compound  space group  case  functional  remark  result  experiment
SrTa2O6  P4/mmm  +1% biaxial strain in the (001) plane  HSE  -  ε_zz (z normal to the (001) plane) -0.509 %  -
trigonal CoGe4  #152  on the lattice of RuGe4  WC  -  average DOS within approximately ±0.4 eV of the Fermi level 0.302 states/eV per atom  -
hexagonal CaIn2  #194  +4.5% biaxial strain in the (11-20) plane  r²SCAN  -  cell volume per atom 28.9 A^3/atom  -
ZrRuZn5  P4/mmm  -  r²SCAN  -  density 7.393 g cm⁻³; mean nearest-neighbour (NN) spacing 2.612 Å; a 4.359 Å; cell parameter along the c axis 6.138 Å; average nearest-neighbor distance at the 8-coordinate Ru site 2.530 Å  -
monoclinic MnAg2  #12  -  GGA-PBEsol  -  cell volume per atom 15.8 A^3/atom  -
tetragonal Ca3Mo2O7  #139  -  GGA-PBEsol  -  formation enthalpy -2.50 eV atom⁻¹  -
monoclinic AuS  #14  -  MN12-SX  -  calculated band gap 1.19 eV  -
Gd2Fe2O3Se2  I4/mmm  -  r²SCAN  -  net magnetic moment μ 2.44 μ_B/atom  -
cubic Mg6SnSiNF  #216  -  HSE  -  longitudinal sound velocity v_l (polycrystalline) 6.327 km/s; shear sound speed (polycrystalline) 3.742 km/s; Debye temperature from elastic wave velocities 485.6 K  -
HfZrN2  C2/m  -  DFT-LDA  -  average DOS within approximately ±0.4 eV of the Fermi level 0.298 states/eV per atom  -
Cs4Cu2PSb  Amm2  -  GGA-PBEsol  -  B_0 18 GPa  -
rhombohedral MnCo4Te6  #148  -3% biaxial strain in the (0001) plane, other dimensions held  HSE  not the ground state  net magnetic moment μ 0.69 μ_B/atom  -
rhombohedral SiGe4  #166  at 4.5 GPa  mBJ  -  CBM effective mass 0.29 m_0  -
orthorhombic Ru3CuAl4  #65  -  SCAN  doubtful: it includes the strain energy of another functional's geometry  formation enthalpy -0.84 eV atom⁻¹  -
CsLiHgF6  P-31m  -  r²SCAN  doubtful: two programs disagree under PBEsol  ΔE relative to the P312 configuration 121.8 meV per atom  -
tetragonal Cs2Sc2Bi2S  #139  -  DFT-LDA  doubtful: it includes the strain energy of another functional's geometry  formation enthalpy -1.16 eV atom⁻¹  -
monoclinic Sr2LaNbO6  #12  -  SevenNet-l3i5+D3(BJ) (machine-learned potential)  -  B_0 125 GPa  -
monoclinic Cu2CdSiS2Se2  #5  -  PBEsol+D3  -  CBM effective mass 0.12 m_0  -
hexagonal Sc6PtSe2  #189  -  GGA-PBEsol  -  formation enthalpy -1.03 eV atom⁻¹  -
monoclinic In3GaAl2As5P  #8  -  MS0  -  formation enthalpy -0.40 eV atom⁻¹  -
monoclinic Al4Ge4Te3S  #6  -  rev-vdW-DF2  -  formation enthalpy -0.36 eV atom⁻¹  -
orthorhombic Cs8AgAuBr6  #71  -  r²SCAN  -  CBM effective mass 0.62 m_0  -
tetragonal NbF4  #139  +1% biaxial strain in the (001) plane  HSE06+D3(BJ)  -  calculated band gap 0.00 eV  -
tetragonal BeZn3Se4  #121  -  GGA-PBEsol  -  calculated smallest valence-to-conduction band gap at the same k-point 1.830 eV  -
YCu3Al2  Cmmm  -  PET-OMat-S (machine-learned potential)  -  polycrystalline shear modulus in the Voigt-Reuss-Hill approximation 56.33 GPa; E_VRH 142.0 GPa; ν_VRH 0.260; longitudinal sound velocity v_l (polycrystalline) 5.477 km/s; shear sound speed (polycrystalline) 3.118 km/s; Debye temperature from elastic wave velocities 410.1 K  -
trigonal Hf2ZrS4Se2  #164  -  SevenNet-0+D3(BJ) (machine-learned potential)  -  formation enthalpy -1.57 eV atom⁻¹  -
tetragonal Fe5CoRh2  #139  -2.25% biaxial strain in the (001) plane, other dimensions held  GGA-PBEsol  -  calculated band gap 0.00 eV  -
orthorhombic Co5Cu2  #71  -  r²SCAN  -  calculated band gap 0.00 eV  -
tetragonal K3AlF6  #139  -  PET-MAD-S 1.6 (machine-learned potential)  -  formation enthalpy -3.37 eV atom⁻¹  K3AlF6 (I41/a): formation enthalpy -3326.3 kJ/mol, or -3.4475 eV/atom (298 K)
rhombohedral ScGaMgO4  #160  -  MACE-MPA-0 (machine-learned potential)  -  polycrystalline shear modulus in the Voigt-Reuss-Hill approximation 63.46 GPa; E_VRH 167.3 GPa; elastic tensor component C11 241.7 GPa; elastic tensor component C12 124.1 GPa; elastic tensor component C13 104.9 GPa; elastic tensor component C33 229.9 GPa  -
hexagonal WTiS2Se2  #187  -  rev-vdW-DF2  -  formation enthalpy -0.94 eV atom⁻¹  -
MgTiCl6  R-3  -  WC  -  calculated smallest valence-to-conduction band gap at the same k-point 1.877 eV  -